Calculated properties

V_O with added H near the a-HfO<sub>2</sub>/a-InGa<sub>3</sub>Zn<sub>2</sub>O<sub>8</sub> interface, 0.1 Å into the amorphous HfO2 from interface 2 / DFT (r2SCAN) (remark: one site in one model; one charge is only metastable; the glass itself may hold the carrier; the passivant doesn't stay bonded at the defect; a nearby site is lower; a lower state of another sort isn't counted; the same calculation in HSE06 missed its lab check) / thermodynamic transition level ε(+3/+1) relative to the valence band maximum of amorphous InGa<sub>3</sub>Zn<sub>2</sub>O<sub>8</sub> 2.07 eV
interstitial H near the interface of amorphous Al2O3 on amorphous InGa3Zn2O8, 0.6 Å into the amorphous InGa3Zn2O8 from interface 1, bonded to 1 O at charge +1, bonded to 1 Zn at charge -1 / hybrid DFT (HSE06) (remark: one site in one model; one charge is only metastable; the glass itself may hold the carrier; this method missed its lab check) / thermodynamic transition level ε(+1/-1) relative to the valence band maximum of amorphous InGa<sub>3</sub>Zn<sub>2</sub>O<sub>8</sub> 3.54 eV / E<sub>C</sub> − E<sub>t</sub> (+1/-1, a-InGa<sub>3</sub>Zn<sub>2</sub>O<sub>8</sub>) -0.68 eV / thermodynamic transition level ε(+1/-1) relative to the valence band maximum of amorphous Al<sub>2</sub>O<sub>3</sub> 3.28 eV / E<sub>C</sub> − E<sub>t</sub> (+1/-1, a-Al<sub>2</sub>O<sub>3</sub>) 2.15 eV